Relaxed structures from a DFT study of interstitial B at the coincidence interface of Al3Sc(111) with O-terminated α-quartz SiO2(0001)

They can include metastable forms and reference structures, such as a clean host or a free molecule. Learned potentials proposed many of the starting structures, and made any amorphous part.

A periodic cell (Al60O48Sc20Si20), relaxed in r2SCAN with the first 24 atoms held:
148
Lattice="8.6688 5.0049 0 -8.6688 5.0049 0 -0.9895 0.6145 26.0755" pbc="T T T"
Si -1.861 3.516 21.544
Si -6.321 6.066 21.567
Si 2.376 6.011 21.687
Si -1.43 8.113 21.749
O 2.099 2.583 21.96
O -2.145 4.993 22.058
O 1.904 7.372 22.425
O -1.345 9.436 22.685
O -1.459 2.54 22.798
O 2.559 5.065 23.048
O -6.461 5.19 22.994
O -0.917 7.055 22.97
Al 2.22 3.282 23.623
Al -2.137 5.674 23.707
Al 2.312 8.431 23.849
Sc 6.624 5.895 24.072
Al -0.446 3.307 24.202
Sc 0.767 5.935 24.161
Al -0.732 8.459 24.285
Al -3.807 3.241 24.42
Al 3.835 5.717 24.376
Sc -4.898 5.806 24.434
Al -7.719 5.936 24.428
Al -3.647 8.241 24.405
Sc -1.082 3.588 0.39
Al 3.314 6.018 0.42
Sc 1.81 8.476 0.436
Al 0.337 1.054 0.5
Al 1.831 3.582 0.489
Al 0.357 6.031 0.489
Al -1.12 8.562 0.471
Al -3.973 3.532 0.627
Sc 4.665 3.49 0.638
Al -5.418 6 0.577
Al 6.171 6.014 0.565
Al -2.54 6.061 0.611
Al -1.082 1.859 2.847
Al 0.347 4.35 2.846
Sc 1.8 1.852 2.862
Al -5.444 4.334 2.883
Al -2.522 4.328 2.883
Al 3.223 4.356 2.883
Al 6.134 4.352 2.911
Al -3.979 6.838 2.918
Al 1.796 6.843 2.855
Sc 4.679 6.831 2.898
Sc -1.084 6.866 2.866
Al 0.357 9.362 2.852
Al -2.539 2.668 5.239
Al 0.345 2.674 5.22
Al 3.234 2.667 5.234
Al -6.882 5.169 5.222
Sc -3.992 5.154 5.23
Al -1.097 5.167 5.224
Sc 1.798 5.176 5.231
Sc 7.573 5.179 5.213
Al -2.546 7.667 5.234
Al 0.358 7.678 5.209
Al 4.686 5.176 5.262
Al 3.241 7.663 5.255
Al -1.118 8.503 7.532
Al 0.29 0.975 7.585
Al -4.003 3.467 7.61
Sc -1.095 3.499 7.592
Al 1.783 3.494 7.578
Sc 4.654 3.476 7.618
Al -5.436 5.962 7.563
Al -2.598 5.95 7.568
Al 0.355 5.975 7.561
Al 3.246 5.996 7.631
Al 6.113 5.991 7.602
Sc 1.758 8.477 7.606
Sc 1.79 1.809 9.847
Sc -1.098 6.795 9.783
Al -5.463 4.27 9.915
Al 6.113 4.297 9.901
Al -1.11 1.864 10
Al -2.529 4.275 9.995
Al 0.366 4.317 10.017
Al -3.992 6.773 9.966
Sc 4.69 6.799 10.035
Al 0.293 9.34 9.951
Al 3.178 4.325 10.113
Al 1.799 6.794 10.172
Al -6.979 5.311 12.132
Al -2.34 7.387 12.109
Al 0.005 6.158 12.176
Sc 7.299 5.189 12.346
Al 2.247 2.907 12.377
Al 4.654 4.417 12.378
Sc -4.121 4.705 12.365
Al 2.391 7.827 12.66
O -4.55 2.853 13.318
O -8.325 5.113 13.427
O 5.543 5.695 13.44
O -3.237 6.309 13.368
O 3.741 3.261 13.517
O 1.152 3.27 13.633
O -0.318 5.432 13.698
O 1.5 7.904 14.201
Si 4.695 6.744 14.375
Si -4.183 7.115 14.42
Si 0.315 4.242 14.559
Si 0.577 9.104 14.705
O 3.516 5.838 14.998
O -5.183 6.002 15.033
O -0.814 3.304 15.247
O -0.881 8.591 15.179
O -3.219 2.506 15.568
O -3.366 7.825 15.588
O 1.172 4.885 15.784
O -7.484 5.035 15.885
Si 2.537 5.558 16.264
Si -1.997 8.285 16.299
Si -1.942 3.129 16.358
Si -6.059 5.621 16.357
O -2.268 4.565 17.03
O 2.25 6.973 16.986
O 6.313 4.641 17.078
O -5.349 4.433 17.193
O -6.194 6.952 17.241
O 3.241 4.52 17.304
O -1.515 7.115 17.289
O -1.489 2.092 17.511
Si -1.726 5.704 18.049
Si 2.876 8.085 17.966
Si 2.86 3.21 18.179
Si 6.968 5.637 18.165
O 4.203 7.475 18.638
O -0.286 10.011 18.593
O -0.291 5.311 18.664
O 1.569 3.509 19.083
O -4.548 7.84 19.119
O 1.771 8.404 19.093
O -2.823 5.867 19.223
O 5.984 5.738 19.453
Si 0.579 9.272 19.731
Si 0.448 4.412 19.786
Si 4.846 6.78 19.939
Si -3.766 6.822 20.114
O -0.645 3.456 20.473
O -0.367 8.245 20.548
O -7.455 5.438 20.624
O 3.702 6.005 20.789
O -3.195 2.906 20.871
O 1.129 5.41 20.87
O -4.841 5.896 20.911
O -2.864 7.716 21.136

A slab (Al60BO48Sc20Si20, net moment 1.6 μB), relaxed in r2SCAN with the first 24 atoms held:
149
Lattice="8.6688 5.0049 0 -8.6688 5.0049 0 0 0 38.53" pbc="T T F"
Si -1.861 3.516 15.063
Si -6.321 6.066 15.087
Si 2.376 6.011 15.206
Si -1.43 8.113 15.268
O 2.099 2.583 15.479
O -2.145 4.993 15.578
O 1.904 7.372 15.944
O 7.324 4.431 16.205
O -1.459 2.54 16.318
O -6.461 5.19 16.513
O -0.917 7.055 16.489
O 2.559 5.065 16.567
Al 2.22 3.282 17.142
Al -2.137 5.674 17.226
Al 2.312 8.431 17.369
Sc 6.624 5.895 17.591
Al -0.446 3.307 17.721
Sc 0.767 5.935 17.681
Al -0.732 8.459 17.805
Al 0.95 0.931 17.948
Al -3.807 3.241 17.94
Al 5.022 3.236 17.925
Al 3.835 5.717 17.895
Sc -4.898 5.806 17.953
O -3.622 6.888 6.499
O 5.615 6.52 6.593
O 0.32 4.587 6.687
O 1.131 9.073 6.747
O 3.016 3.185 7.556
O 6.411 5.555 7.611
O 1.835 8.016 7.745
Si -4.369 7.159 7.884
O 1.749 2.62 8.004
Si 0.68 3.915 8.087
Si 5.179 6.472 8.149
Si 0.675 9.011 8.297
O 3.818 5.802 8.624
O -4.993 5.879 8.666
O -0.739 8.431 8.749
O -0.55 3.215 8.884
O -3.35 7.87 8.942
O 1.306 5.028 9.096
O -3.138 2.672 9.158
O -7.522 5.138 9.35
Si 2.667 5.578 9.722
Si -2.022 8.302 9.71
Si -6.055 5.65 9.84
Si -1.785 3.174 9.891
O 2.304 6.989 10.437
O -2.106 4.62 10.54
O 6.357 4.72 10.456
O 2.458 1.958 10.777
O -5.456 4.481 10.801
O 3.227 4.532 10.848
O -1.649 7.22 10.863
O -1.449 2.136 11.103
Si 2.853 8.083 11.474
Si 6.972 5.642 11.628
Si -1.724 5.785 11.573
Si 2.835 3.217 11.694
O 8.357 4.976 12.12
O 4.176 7.496 12.188
O -0.291 5.449 12.254
O 1.541 3.553 12.599
O 1.724 8.306 12.619
O 4.067 2.843 12.694
O -2.841 5.861 12.759
O 5.951 5.702 12.912
Si 0.579 9.246 13.227
Si 0.431 4.461 13.298
Si 4.848 6.76 13.435
Si -3.779 6.827 13.636
O -0.648 3.489 14
O -7.425 5.407 14.133
O -0.359 8.246 14.097
O 3.714 5.997 14.336
O -3.177 2.853 14.414
O 1.112 5.399 14.446
O -4.817 5.903 14.5
O -2.872 7.712 14.688
Sc -2.069 4.224 19.992
Al 2.331 6.655 20.022
Sc 0.827 9.114 20.047
Al -0.65 1.692 20.105
Al 0.845 4.217 20.103
Al 6.565 4.193 20.079
Al -0.625 6.666 20.103
Al 2.266 1.639 20.18
Al -4.954 4.172 20.238
Al -3.531 6.699 20.223
Al 5.189 6.651 20.173
Sc 3.683 4.131 20.255
Al -2.068 2.507 22.463
Sc 0.822 2.507 22.487
Al 3.712 2.483 22.542
Al -6.418 4.99 22.505
Al -3.508 4.985 22.502
Al -0.633 5.008 22.456
Al 2.239 5.013 22.505
Al 5.155 5.012 22.534
Al 8.048 5.011 22.477
Sc -2.064 7.527 22.488
Al 0.814 7.501 22.477
Sc 3.693 7.483 22.507
Al 0.816 0.831 24.849
Al -3.531 3.333 24.844
Al -0.624 3.338 24.84
Al -2.072 5.854 24.843
Al 2.256 3.344 24.874
Al 5.151 3.345 24.868
Sc -4.971 5.839 24.874
Sc 0.812 5.845 24.857
Al 3.7 5.845 24.879
Sc 6.599 5.84 24.856
Al -0.619 8.349 24.852
Al 2.258 8.337 24.87
Sc -2.075 4.181 27.137
Al -0.631 1.682 27.215
Al -4.975 4.162 27.219
Sc 3.696 4.17 27.25
Al 6.591 4.191 27.239
Al -3.516 6.682 27.214
Al -0.623 6.674 27.245
Al 5.131 6.679 27.217
Sc 0.809 9.183 27.239
Al 2.268 1.666 27.256
Al 0.809 4.191 27.252
Al 2.262 6.679 27.261
Al -2.044 2.573 29.463
Al -3.456 5.013 29.467
Sc 0.82 2.499 29.584
Al 8.001 5.088 29.647
Sc -2.087 7.536 29.575
Al 3.745 2.449 29.657
Al -6.436 4.963 29.659
Al -0.627 5.019 29.66
Al 5.085 5.019 29.663
Sc 3.709 7.522 29.651
Al 2.192 4.987 29.779
Al 0.753 7.482 29.78
Al 0.979 0.781 32.012
Sc -2.416 1.423 31.953
Al 2.498 3.1 31.985
Al 5.171 3.529 32.008
Sc -4.64 5.277 31.956
Al 3.551 5.734 32.035
Al 2.08 8.289 32.03
Al -0.733 8.693 31.978
B -4.496 2.79 32.214

A slab (Al60BO48Sc20Si20, net moment 1.6 μB), relaxed in r2SCAN with the first 24 atoms held:
149
Lattice="8.6688 5.0049 0 -8.6688 5.0049 0 0 0 38.53" pbc="T T F"
Si -1.861 3.516 15.063
Si -6.321 6.066 15.087
Si 2.376 6.011 15.206
Si -1.43 8.113 15.268
O 2.099 2.583 15.479
O -2.145 4.993 15.578
O 1.904 7.372 15.944
O 7.324 4.431 16.205
O -1.459 2.54 16.318
O -6.461 5.19 16.513
O -0.917 7.055 16.489
O 2.559 5.065 16.567
Al 2.22 3.282 17.142
Al -2.137 5.674 17.226
Al 2.312 8.431 17.369
Sc 6.624 5.895 17.591
Al -0.446 3.307 17.721
Sc 0.767 5.935 17.681
Al -0.732 8.459 17.805
Al 0.95 0.931 17.948
Al -3.807 3.241 17.94
Al 5.022 3.236 17.925
Al 3.835 5.717 17.895
Sc -4.898 5.806 17.953
O -3.619 6.886 6.5
O 5.613 6.521 6.591
O 0.321 4.586 6.686
O 1.131 9.073 6.747
O 3.016 3.182 7.551
O 6.41 5.555 7.609
O 1.834 8.015 7.744
Si -4.369 7.157 7.883
O 1.75 2.62 8.004
Si 0.68 3.915 8.087
Si 5.179 6.472 8.148
Si 0.674 9.011 8.297
O 3.818 5.802 8.624
O -4.994 5.878 8.666
O -0.74 8.431 8.749
O -0.55 3.215 8.884
O -3.352 7.869 8.942
O 1.305 5.028 9.096
O -3.138 2.672 9.156
O -7.522 5.137 9.351
Si 2.667 5.578 9.721
Si -2.023 8.302 9.71
Si -6.056 5.649 9.84
Si -1.785 3.174 9.89
O 2.303 6.989 10.437
O -2.106 4.619 10.539
O 6.356 4.72 10.455
O 2.458 1.958 10.776
O -5.456 4.48 10.8
O 3.226 4.531 10.847
O -1.65 7.219 10.863
O -1.45 2.135 11.103
Si 2.853 8.083 11.474
Si 6.972 5.641 11.628
Si -1.724 5.784 11.573
Si 2.835 3.216 11.694
O 8.357 4.976 12.121
O 4.175 7.495 12.187
O -0.291 5.448 12.253
O 1.541 3.552 12.6
O 1.725 8.306 12.62
O 4.067 2.842 12.693
O -2.841 5.86 12.759
O 5.951 5.702 12.912
Si 0.579 9.247 13.228
Si 0.431 4.46 13.298
Si 4.848 6.76 13.435
Si -3.778 6.827 13.635
O -0.648 3.489 14
O -7.425 5.407 14.133
O -0.358 8.246 14.097
O 3.714 5.997 14.337
O -3.177 2.853 14.413
O 1.112 5.4 14.446
O -4.818 5.903 14.5
O -2.872 7.712 14.687
Sc -2.069 4.223 19.992
Al 2.332 6.654 20.024
Sc 0.825 9.114 20.047
Al -0.651 1.693 20.105
Al 0.844 4.217 20.103
Al 6.564 4.192 20.08
Al -0.625 6.667 20.102
Al 2.267 1.636 20.179
Al -4.954 4.169 20.237
Al -3.531 6.697 20.223
Al 5.188 6.651 20.173
Sc 3.683 4.127 20.254
Al -2.065 2.507 22.462
Sc 0.825 2.505 22.482
Al 3.713 2.482 22.543
Al -6.417 4.989 22.504
Al -3.505 4.984 22.502
Al -0.626 5.011 22.453
Al 2.243 5.009 22.507
Al 5.156 5.012 22.533
Al 8.048 5.012 22.478
Sc -2.063 7.528 22.485
Al 0.814 7.503 22.48
Sc 3.696 7.482 22.512
Al 0.821 0.831 24.844
Al -3.525 3.334 24.845
Al -0.616 3.339 24.831
Al -2.066 5.857 24.836
Al 2.256 3.334 24.876
Al 5.152 3.345 24.864
Sc -4.963 5.83 24.875
Sc 0.818 5.847 24.862
Al 3.7 5.836 24.878
Sc 6.599 5.848 24.859
Al -0.625 8.348 24.854
Al 2.252 8.337 24.867
Sc -2.054 4.188 27.127
Al -0.611 1.686 27.195
Al 2.276 1.655 27.248
Al -4.969 4.165 27.231
Al 0.826 4.181 27.248
Al 6.59 4.196 27.237
Al -3.499 6.69 27.196
Al -0.622 6.688 27.24
Al 5.139 6.677 27.227
Sc 0.8 9.184 27.237
Sc 3.698 4.157 27.254
Al 2.255 6.672 27.28
Al -2.043 2.566 29.455
Al -3.456 5.008 29.458
Al 3.739 2.432 29.633
Sc 0.838 2.469 29.586
Al 7.995 5.076 29.628
Sc 3.73 7.524 29.646
Sc -2.096 7.556 29.577
Al -6.435 4.946 29.662
Al -0.629 5.011 29.655
Al 5.084 5.014 29.665
Al 2.188 4.974 29.764
Al 0.749 7.474 29.755
B -3.11 3.576 31.11
Sc -2.211 1.397 31.882
Sc -4.549 5.448 31.884
Al -0.694 8.662 31.946
Al 2.506 3.126 31.952
Al 3.549 5.736 32
Al 2.088 8.267 31.993
Al 0.988 0.766 32.054
Al 5.172 3.53 32.056

A slab (Al60BO48Sc20Si20, net moment 1.6 μB), relaxed in r2SCAN with the first 24 atoms held:
149
Lattice="8.6688 5.0049 0 -8.6688 5.0049 0 0 0 38.53" pbc="T T F"
Si -1.861 3.516 15.063
Si -6.321 6.066 15.087
Si 2.376 6.011 15.206
Si -1.43 8.113 15.268
O 2.099 2.583 15.479
O -2.145 4.993 15.578
O 1.904 7.372 15.944
O 7.324 4.431 16.205
O -1.459 2.54 16.318
O -6.461 5.19 16.513
O -0.917 7.055 16.489
O 2.559 5.065 16.567
Al 2.22 3.282 17.142
Al -2.137 5.674 17.226
Al 2.312 8.431 17.369
Sc 6.624 5.895 17.591
Al -0.446 3.307 17.721
Sc 0.767 5.935 17.681
Al -0.732 8.459 17.805
Al 0.95 0.931 17.948
Al -3.807 3.241 17.94
Al 5.022 3.236 17.925
Al 3.835 5.717 17.895
Sc -4.898 5.806 17.953
O -3.623 6.887 6.498
O 5.613 6.523 6.591
O 0.32 4.589 6.687
O 1.133 9.072 6.747
O 3.017 3.185 7.555
O 6.41 5.557 7.607
O 1.835 8.015 7.746
Si -4.369 7.159 7.883
O 1.749 2.62 8.002
Si 0.68 3.916 8.086
Si 5.179 6.473 8.148
Si 0.675 9.011 8.296
O 3.819 5.802 8.624
O -4.994 5.88 8.666
O -0.74 8.433 8.747
O -0.549 3.215 8.883
O -3.35 7.87 8.941
O 1.306 5.027 9.096
O -3.137 2.672 9.157
O -7.522 5.139 9.349
Si 2.668 5.577 9.722
Si -2.021 8.302 9.709
Si -6.056 5.65 9.839
Si -1.784 3.174 9.89
O 2.304 6.989 10.437
O -2.105 4.619 10.54
O 6.356 4.719 10.456
O 2.457 1.958 10.776
O -5.457 4.48 10.8
O 3.227 4.531 10.847
O -1.648 7.219 10.861
O -1.447 2.135 11.102
Si 2.854 8.083 11.474
Si 6.972 5.641 11.628
Si -1.724 5.784 11.573
Si 2.834 3.217 11.694
O 8.357 4.975 12.12
O 4.176 7.497 12.187
O -0.291 5.45 12.255
O 1.54 3.553 12.599
O 1.725 8.306 12.62
O 4.066 2.843 12.694
O -2.842 5.861 12.758
O 5.951 5.703 12.911
Si 0.579 9.246 13.228
Si 0.431 4.461 13.298
Si 4.848 6.761 13.435
Si -3.779 6.827 13.635
O -0.648 3.489 13.999
O -7.425 5.407 14.133
O -0.358 8.246 14.097
O 3.714 5.998 14.336
O -3.177 2.853 14.414
O 1.112 5.399 14.447
O -4.817 5.903 14.5
O -2.872 7.712 14.687
Sc -2.069 4.221 19.999
Al 2.333 6.655 20.02
Sc 0.826 9.113 20.046
Al -0.65 1.69 20.104
Al 0.845 4.216 20.101
Al 6.563 4.192 20.079
Al -0.626 6.667 20.1
Al 2.267 1.635 20.179
Al -4.953 4.169 20.24
Al 5.189 6.649 20.173
Al -3.53 6.697 20.224
Sc 3.683 4.128 20.252
Al -2.068 2.504 22.467
Sc 0.823 2.507 22.479
Al 3.716 2.477 22.537
Al -6.418 4.989 22.503
Al -3.502 4.979 22.508
Al -0.634 5.005 22.459
Al 2.243 5.01 22.5
Al 5.155 5.008 22.534
Al 8.046 5.012 22.475
Sc -2.061 7.523 22.487
Al 0.813 7.503 22.473
Sc 3.696 7.482 22.512
Al 0.814 0.836 24.846
Al -0.633 3.342 24.845
Sc 0.814 5.854 24.838
Al -3.518 3.332 24.868
Al 2.258 3.339 24.858
Al 5.155 3.333 24.868
Sc -4.957 5.822 24.865
Al -2.07 5.845 24.859
Al 3.7 5.843 24.883
Sc 6.591 5.839 24.862
Al 2.257 8.34 24.874
Al -0.625 8.351 24.855
Al -0.65 1.668 27.203
Al 2.286 1.652 27.181
Al -4.965 4.154 27.243
Sc -2.069 4.158 27.226
Al 0.804 4.201 27.18
Sc 3.686 4.16 27.24
Al 6.583 4.188 27.239
Al -3.514 6.66 27.225
Al -0.633 6.688 27.226
Sc 0.803 9.201 27.247
Al 2.245 6.673 27.256
Al 5.141 6.659 27.254
Sc 0.877 2.501 29.439
Al 3.724 2.483 29.609
Al -6.417 4.943 29.631
Al -3.472 4.993 29.612
Al -0.584 5.042 29.609
Sc -2.104 7.538 29.569
Sc 3.702 7.506 29.635
Al -2.089 2.573 29.71
Al 2.181 5.012 29.708
Al 5.052 4.99 29.661
Al 8.018 5.065 29.672
Al 0.764 7.48 29.748
B -0.642 1.909 31.059
Sc -4.921 5.744 31.922
Al -0.605 8.428 31.945
Al 0.878 0.862 32.017
Al 2.351 3.229 31.955
Al 5.019 3.327 31.995
Al 3.482 5.706 31.967
Al 2.095 8.329 31.983
Sc 6.404 5.768 32.075

A slab (Al60BO48Sc20Si20, net moment 1.6 μB), relaxed in r2SCAN with the first 24 atoms held:
149
Lattice="8.6688 5.0049 0 -8.6688 5.0049 0 0 0 38.53" pbc="T T F"
Si -1.861 3.516 15.063
Si -6.321 6.066 15.087
Si 2.376 6.011 15.206
Si -1.43 8.113 15.268
O 2.099 2.583 15.479
O -2.145 4.993 15.578
O 1.904 7.372 15.944
O 7.324 4.431 16.205
O -1.459 2.54 16.318
O -6.461 5.19 16.513
O -0.917 7.055 16.489
O 2.559 5.065 16.567
Al 2.22 3.282 17.142
Al -2.137 5.674 17.226
Al 2.312 8.431 17.369
Sc 6.624 5.895 17.591
Al -0.446 3.307 17.721
Sc 0.767 5.935 17.681
Al -0.732 8.459 17.805
Al 0.95 0.931 17.948
Al -3.807 3.241 17.94
Al 5.022 3.236 17.925
Al 3.835 5.717 17.895
Sc -4.898 5.806 17.953
O -3.62 6.886 6.499
O 5.615 6.519 6.592
O 0.319 4.587 6.688
O 1.13 9.073 6.747
O 3.016 3.182 7.552
O 6.413 5.555 7.61
O 1.834 8.015 7.744
Si -4.369 7.157 7.883
O 1.749 2.619 8.002
Si 0.681 3.915 8.087
Si 5.181 6.47 8.149
Si 0.674 9.011 8.297
O 3.82 5.8 8.625
O -4.993 5.878 8.666
O -0.74 8.431 8.749
O -0.549 3.215 8.885
O -3.352 7.87 8.941
O 1.308 5.026 9.096
O -3.137 2.671 9.157
O -7.522 5.138 9.35
Si 2.669 5.577 9.722
Si -2.023 8.303 9.71
Si -6.055 5.65 9.84
Si -1.785 3.174 9.891
O 2.306 6.989 10.436
O -2.106 4.619 10.539
O 6.356 4.72 10.456
O 2.458 1.959 10.775
O -5.456 4.481 10.801
O 3.228 4.532 10.849
O -1.651 7.219 10.862
O -1.449 2.135 11.104
Si 2.854 8.083 11.474
Si 6.971 5.641 11.628
Si -1.725 5.784 11.573
Si 2.835 3.216 11.694
O 8.357 4.976 12.121
O 4.176 7.496 12.188
O -0.291 5.449 12.253
O 1.541 3.552 12.599
O 1.724 8.306 12.619
O 4.067 2.842 12.694
O -2.841 5.86 12.759
O 5.951 5.702 12.912
Si 0.579 9.246 13.227
Si 0.431 4.461 13.298
Si 4.848 6.76 13.435
Si -3.779 6.827 13.636
O -0.648 3.489 14
O -7.424 5.407 14.133
O -0.358 8.246 14.097
O 3.714 5.997 14.337
O -3.177 2.853 14.414
O 1.112 5.4 14.446
O -4.817 5.902 14.501
O -2.872 7.712 14.687
Sc -2.07 4.222 19.997
Al 2.329 6.652 20.023
Sc 0.826 9.112 20.046
Al -0.65 1.691 20.105
Al 0.844 4.216 20.102
Al 6.563 4.191 20.079
Al -0.626 6.665 20.102
Al 2.265 1.636 20.179
Al -4.955 4.169 20.239
Al 5.187 6.65 20.173
Al -3.533 6.698 20.224
Sc 3.681 4.128 20.253
Al -2.069 2.506 22.465
Sc 0.823 2.505 22.486
Al 3.711 2.482 22.541
Al -6.42 4.989 22.503
Al -3.508 4.982 22.504
Al -0.633 5.007 22.457
Al 2.24 5.009 22.503
Al 5.154 5.009 22.531
Al 8.047 5.01 22.476
Sc -2.064 7.525 22.488
Al 0.813 7.5 22.474
Sc 3.692 7.481 22.513
Al -0.626 3.336 24.845
Al -2.074 5.849 24.848
Sc 0.808 5.843 24.848
Sc 6.599 5.839 24.85
Al 0.815 0.835 24.852
Al -3.527 3.333 24.851
Al 2.25 3.341 24.878
Al 5.154 3.337 24.87
Sc -4.969 5.837 24.867
Al 3.701 5.837 24.879
Al -0.621 8.344 24.857
Al 2.252 8.34 24.869
Al -0.632 1.679 27.213
Al 2.26 1.678 27.234
Al -4.967 4.176 27.217
Sc -2.084 4.171 27.163
Al 6.601 4.174 27.223
Al -3.516 6.675 27.215
Al -0.622 6.654 27.247
Al 2.245 6.668 27.24
Al 5.148 6.676 27.213
Sc 0.824 9.166 27.246
Al 0.794 4.199 27.252
Sc 3.692 4.187 27.258
Al -2.054 2.562 29.541
Al -3.466 5.001 29.544
Sc 0.809 2.48 29.586
Al 3.72 2.506 29.584
Al -6.409 4.997 29.605
Al 5.134 5.017 29.61
Al 8.046 5.03 29.581
Sc -2.105 7.53 29.584
Sc 3.713 7.519 29.613
Al -0.654 4.996 29.677
Al 2.179 4.968 29.78
Al 0.741 7.473 29.775
B 2.134 6.609 31.193
Al 2.432 3.216 31.917
Sc -4.819 5.769 31.863
Sc 6.597 6.01 31.861
Al -0.652 8.558 31.907
Al 0.857 0.768 31.998
Al 5.11 3.413 32.002
Al 3.774 5.719 32.094
Al 2.192 8.476 32.086

A slab (Al60BO48Sc20Si20, net moment 1.6 μB), relaxed in r2SCAN with the first 24 atoms held:
149
Lattice="8.6688 5.0049 0 -8.6688 5.0049 0 0 0 38.53" pbc="T T F"
Si -1.861 3.516 15.063
Si -6.321 6.066 15.087
Si 2.376 6.011 15.206
Si -1.43 8.113 15.268
O 2.099 2.583 15.479
O -2.145 4.993 15.578
O 1.904 7.372 15.944
O 7.324 4.431 16.205
O -1.459 2.54 16.318
O -6.461 5.19 16.513
O -0.917 7.055 16.489
O 2.559 5.065 16.567
Al 2.22 3.282 17.142
Al -2.137 5.674 17.226
Al 2.312 8.431 17.369
Sc 6.624 5.895 17.591
Al -0.446 3.307 17.721
Sc 0.767 5.935 17.681
Al -0.732 8.459 17.805
Al 0.95 0.931 17.948
Al -3.807 3.241 17.94
Al 5.022 3.236 17.925
Al 3.835 5.717 17.895
Sc -4.898 5.806 17.953
O -3.631 6.891 6.495
O 5.614 6.522 6.592
O 0.313 4.592 6.689
O 1.133 9.073 6.747
O 3.017 3.189 7.56
O 6.412 5.557 7.61
O 1.837 8.017 7.745
Si -4.371 7.16 7.884
O 1.749 2.624 8.003
Si 0.678 3.919 8.086
Si 5.179 6.473 8.149
Si 0.675 9.012 8.296
O 3.819 5.802 8.624
O -4.994 5.88 8.666
O -0.738 8.432 8.748
O -0.55 3.215 8.884
O -3.348 7.868 8.94
O 1.304 5.029 9.096
O -3.139 2.673 9.157
O -7.523 5.139 9.349
Si 2.667 5.578 9.721
Si -2.02 8.302 9.709
Si -6.056 5.65 9.84
Si -1.785 3.174 9.891
O 2.305 6.989 10.437
O -2.106 4.619 10.54
O 6.357 4.719 10.455
O 2.458 1.958 10.777
O -5.457 4.48 10.8
O 3.226 4.531 10.847
O -1.648 7.219 10.862
O -1.45 2.135 11.103
Si 2.853 8.083 11.474
Si 6.972 5.641 11.628
Si -1.724 5.785 11.573
Si 2.835 3.217 11.694
O 8.357 4.976 12.12
O 4.176 7.497 12.188
O -0.291 5.449 12.254
O 1.541 3.553 12.6
O 1.725 8.306 12.619
O 4.067 2.844 12.694
O -2.841 5.861 12.759
O 5.95 5.702 12.911
Si 0.579 9.247 13.227
Si 0.431 4.461 13.299
Si 4.848 6.76 13.435
Si -3.779 6.828 13.635
O -0.648 3.489 14
O -7.425 5.407 14.133
O -0.359 8.246 14.097
O 3.714 5.997 14.337
O -3.177 2.853 14.414
O 1.112 5.4 14.446
O -4.817 5.903 14.5
O -2.872 7.713 14.688
Sc -2.071 4.22 20.008
Al 2.33 6.653 20.023
Sc 0.824 9.109 20.042
Al -0.652 1.691 20.106
Al 0.841 4.214 20.104
Al 6.562 4.191 20.079
Al -0.627 6.663 20.101
Al 2.261 1.635 20.181
Sc 3.678 4.124 20.246
Al -4.956 4.166 20.238
Al -3.534 6.695 20.225
Al 5.187 6.65 20.173
Al -2.069 2.508 22.47
Sc 0.812 2.507 22.497
Al 3.707 2.475 22.531
Al -6.424 4.987 22.499
Al -3.506 4.98 22.516
Al -0.635 5.003 22.469
Al 2.24 5.009 22.499
Al 5.154 5.009 22.517
Al 8.046 5.007 22.464
Sc -2.066 7.514 22.49
Al 0.812 7.495 22.466
Sc 3.702 7.484 22.519
Al 0.806 0.844 24.847
Al 5.145 3.336 24.839
Sc 0.825 5.846 24.849
Sc 6.596 5.833 24.834
Al -0.624 8.338 24.831
Al -3.501 3.343 24.899
Al -0.646 3.345 24.9
Al 2.237 3.336 24.872
Sc -4.987 5.835 24.859
Al -2.071 5.817 24.888
Al 3.704 5.851 24.873
Al 2.256 8.338 24.854
Al -0.679 1.653 27.239
Al -4.98 4.156 27.195
Sc 3.695 4.178 27.197
Al 6.592 4.159 27.181
Al 5.194 6.643 27.248
Al -3.508 6.716 27.151
Al -0.617 6.69 27.214
Sc 0.813 9.187 27.183
Al 2.233 1.687 27.267
Al 0.813 4.19 27.252
Al 2.277 6.687 27.28
Sc -2.071 4.123 27.421
B -2.084 1.993 29.226
Al -3.771 5.262 29.353
Al 5.144 5.038 29.52
Al 7.978 5.042 29.46
Al 3.641 2.601 29.605
Al -6.487 5.023 29.636
Al -0.362 5.263 29.589
Sc -2.102 7.566 29.554
Sc 3.937 7.614 29.648
Sc 0.59 2.574 29.653
Al 2.291 5.064 29.717
Al 0.858 7.583 29.697
Al -2.13 3.74 30.619
Sc 6.606 6.133 31.644
Sc -4.751 5.77 31.849
Al -0.588 8.644 31.844
Al 3.671 5.819 31.933
Al 2.173 8.39 31.947
Al 0.957 0.836 32.025
Al 2.48 3.313 31.969
Al 5.169 3.55 31.981
